Simulation summary

When the reaction Ru(acac)2(CO)2* → Ru(CH3C(O)CHC(CH2)O)(acac)(CO)2* + H* on Ru(0001) precovered with 15.7 Si per nm² (1.59 nm² cell, acac: acetylacetonate) is calculated with r²SCAN+rVV10//rev-vdW-DF2 (remark: the same calculation in rev-vdW-DF2 missed its lab check on clean surfaces' barriers; the search may have missed a lower arrangement of the layer; the barrier may be too low, as DFT didn't follow the whole path), the forward activation barrier from the adsorbed reactant is 0.41 eV and the transition-state level on the energy profile, with the gas-phase reactant as zero is -0.49 eV.

When the surface reaction SiH$_4$_ads → SiH$_3$_ads + H_ads on Mo(110) with 7.1 × 10¹⁴ cm⁻² of preadsorbed F (A = 1.12 nm²) is calculated with rev-vdW-DF2 (remark: this method missed its lab check on clean surfaces' barriers; the layer rearranges into a higher form than its reference, and a lower one may exist; an adsorbed state may be short-lived; it may split as it lands), the forward activation barrier from the adsorbed reactant is 0.02 eV.